Simulation summary

Crystal & Space group & Functional & Density of states within about 0.2 eV of the Fermi level [states/eV per atom] \\
\hline
Cu2AgZn & P4/mmm & r2SCAN+rVV10 & 0.274 \\